We ran GGA-PBEsol on Br2 Fr2 K2 O1 (I4/mmm) (remark: without LO-TO splitting) and found that its highest zone-center phonon is 243 cm⁻¹.

When Cu1 Pd3 Sn2 (P4/mmm) is calculated with GGA-PBEsol (remark: without LO-TO splitting), the highest zone-center phonon is 181 cm⁻¹.

We ran PET-OMat-S (machine-learned potential) on Ac1 Cs1 Se1 Te1 (R3m) (remark: without LO-TO splitting) and found that its highest zone-center phonon is 125 cm⁻¹.

When BaSrIn4O8 (P-31m) is calculated with GGA-PBEsol (remark: without LO-TO splitting), the highest zone-center phonon is 773 cm⁻¹.

We ran HSE on In4O5Te (C2/m) (remark: without LO-TO splitting) and found that its highest zone-center phonon is 740 cm⁻¹.

When Cu1 Sc2 Si2 (P4/mbm) is calculated with HSE (remark: without LO-TO splitting), the highest zone-center phonon is 419 cm⁻¹.

We ran HSE12 on Au2 Cd2 Mg1 Y1 (P-3m1) (remark: without LO-TO splitting) and found that its highest zone-center phonon is 228 cm⁻¹.

When Ga4 Se7 Sr1 (C2/c) is calculated with MACE-MPA-0+D3(BJ) (machine-learned potential) (remark: without LO-TO splitting), the highest zone-center phonon is 277 cm⁻¹.

We ran PET-OMAD-S (machine-learned potential) on Al5 As2 N2 Sb1 (R3m) (remark: without LO-TO splitting) and found that its highest zone-center phonon is 687 cm⁻¹.

We ran r²SCAN on Al1 O1 Y3 (Pm-3m) (remark: without LO-TO splitting) and found that its highest zone-center phonon is 416 cm⁻¹.

When In2 O4 Sr1 (Fd-3m) is calculated with r²SCAN (remark: without LO-TO splitting), the highest zone-center phonon is 599 cm⁻¹.

When Mg1 Na1 O4 P1 (I-4) (at 20 GPa) is calculated with r²SCAN (remark: without LO-TO splitting), the highest zone-center phonon is 1130 cm⁻¹.

We ran rVV10 on Br4 Si1 (I-42m) (remark: without LO-TO splitting) and found that its highest zone-center phonon is 436 cm⁻¹.

We ran HISS on Bi1 N1 Y2 (P4/nmm) (remark: without LO-TO splitting) and found that its highest zone-center phonon is 525 cm⁻¹.

When Ag2 In2 S3 Se1 (C2) (+1% (001) biaxial strain) is calculated with r²SCAN (remark: without LO-TO splitting), the highest zone-center phonon is 314 cm⁻¹.

When C2 La1 (I4/mmm) (keeping the EuC2 lattice) is calculated with r²SCAN (remark: without LO-TO splitting), the highest zone-center phonon is 1698 cm⁻¹.